Calculated properties

Q: What does B3LYP-D4/C-PCM give for aqueous H3PO4 scission of the Si-O bond of SiF2-O within the cyclic cluster SiF2O(SiH2O)3, a SiO2 model (3 further explicit waters, etchant at 1 mol/L, associative path) (remark: this method missed its lab check)?
A: The Gibbs free energy increase at 25 °C between the two points that define the ωB97M-V barrier is 53.1 kJ mol⁻¹.

Q: What does B3LYP-D4/C-PCM give for Si cluster model SiH(SiH3)(OH)-H undergoing Si-H oxidation by peroxyacetic acid in water (3 further explicit waters, etchant at 1 mol/L, multistep oxidation) (remark: this method missed its lab check)?
A: The Gibbs free energy increase at 25 °C between the two points that define the ωB97M-V barrier is 81.3 kJ mol⁻¹.

Task: estimate the B3LYP-D4/C-PCM result for the wet-etch step in which aqueous HF2⁻ breaks the Zr-O bond of the ZrO2 cluster model Zr(OH)3-OZr(OH)3 (3 further explicit waters, etchant at 1 mol/L, a path on which the metal first binds the new group) (remark: this method missed its lab check; the metal has fewer neighbors than in many solids, so may react far more easily than its film; the metal may hold too few waters; ωB97M-V's barriers on metals are below measured ones; forms with a further bridge, which can be much lower, were left out).
Answer: Gibbs free energy increase at 25 °C between the two points that define the ωB97M-V barrier 53.1 kJ mol⁻¹

Task: estimate the B3LYP-D4/C-PCM result for Si–Si bond rupture in aqueous medium with NH2O⁻ as the etching species (silicon represented by the cluster SiH2F–SiH3) (3 further explicit waters, etchant at 1 mol/L, associative path) (remark: this method missed its lab check; rough, as its top isn't a saddle).
Answer: Gibbs free energy increase at 25 °C between the two points that define the ωB97M-V barrier 64.7 kJ mol⁻¹

Task: estimate the B3LYP-D4/C-PCM result for the oxidation of the Si-Si bond in the silicon cluster model Si(SiH3)(OH)2-SiH3 by H2O2 in aqueous solution (2 further explicit waters, etchant at 1 mol/L, multistep oxidation) (remark: this method missed its lab check).
Answer: Gibbs free energy increase at 25 °C between the two points that define the ωB97M-V barrier 72.2 kJ mol⁻¹

Q: What does B3LYP-D4/C-PCM give for the wet-etch step in which aqueous H2PO4⁻ breaks the Zr-O bond of the ZrO2 cluster model Zr(OH)3-OZr(OH)3 (3 further explicit waters, etchant at 1 mol/L, a path on which the metal first binds the new group) (remark: this method missed its lab check; the metal has fewer neighbors than in many solids, so may react far more easily than its film; the metal may hold too few waters; ωB97M-V's barriers on metals are below measured ones; forms with a further bridge, which can be much lower, were left out)?
A: The Gibbs free energy increase at 25 °C between the two points that define the ωB97M-V barrier is 42.8 kJ mol⁻¹.

Task: estimate the B3LYP-D4/C-PCM result for acid hydrolysis of the W–O bond in the WO3 cluster model WO2(OH)-OWO2OH by aqueous H3O⁺ (2 further explicit waters, etchant at 1 mol/L, hydrolysis) (remark: this method missed its lab check; rough, as its top isn't a saddle; the metal has fewer neighbors than in many solids, so may react far more easily than its film; the metal may hold too few waters; ωB97M-V's barriers on metals are below measured ones; forms with a further bridge, which can be much lower, were left out).
Answer: Gibbs free energy increase at 25 °C between the two points that define the ωB97M-V barrier 19.5 kJ mol⁻¹

Task: estimate the B3LYP-D4/C-PCM result for the aqueous cleavage of the Si-Si bond of Si(OH)3-Si(SiH3)3 (a cluster model of silicon) by HF2⁻ (3 further explicit waters, etchant at 1 mol/L, associative path) (remark: this method missed its lab check).
Answer: Gibbs free energy increase at 25 °C between the two points that define the ωB97M-V barrier 56.4 kJ mol⁻¹

Q: What does B3LYP-D4/C-PCM give for Si-H bond oxidation by ClO⁻ in water, with the Si(OSiH3)2(SiH3)-H cluster representing silicon's native oxide (3 further explicit waters, etchant at 1 mol/L, multistep oxidation) (remark: this method missed its lab check; only the oxidant's O transfer was searched, and its Cl transfer may be much faster)?
A: The Gibbs free energy increase at 25 °C between the two points that define the ωB97M-V barrier is 60.0 kJ mol⁻¹.

Q: What does B3LYP-D4/C-PCM give for the aqueous oxidation of the Ge-Ge bond of Ge(OGeH3)2(GeH3)-GeH3 (a cluster model of germanium under its native oxide) by H2O2 (3 further explicit waters, etchant at 1 mol/L, multistep oxidation) (remark: this method missed its lab check; ωB97M-V's barriers for Ge and SiGe are far above those from measured etch rates)?
A: The Gibbs free energy increase at 25 °C between the two points that define the ωB97M-V barrier is 115.2 kJ mol⁻¹.

Q: What does B3LYP-D4/C-PCM give for the O–O-preserving pathway for Ta–N cleavage by H2O2(aq) in a TaO(OH)2-NHTaO(OH)2 cluster representing the oxidized surface of tantalum nitride (3 further explicit waters, etchant at 1 mol/L, a path on which the metal first binds the new group) (remark: this method missed its lab check; the metal has fewer neighbors than in many solids, so may react far more easily than its film; the metal may hold too few waters; ωB97M-V's barriers on metals are below measured ones; forms with a further bridge, which can be much lower, were left out)?
A: The Gibbs free energy increase at 25 °C between the two points that define the ωB97M-V barrier is 33.2 kJ mol⁻¹.

Q: What does B3LYP-D4/C-PCM give for the wet-etch step in which aqueous OH⁻ breaks the In-O bond of the In2O3 cluster model InF2(H2O)-OIn(OH)2(H2O) (3 further explicit waters, etchant at 1 mol/L, hydrolysis) (remark: this method missed its lab check; the metal has fewer neighbors than in many solids, so may react far more easily than its film; the metal may hold too few waters; ωB97M-V's barriers on metals are below measured ones; forms with a further bridge, which can be much lower, were left out)?
A: The Gibbs free energy increase at 25 °C between the two points that define the ωB97M-V barrier is 31.3 kJ mol⁻¹.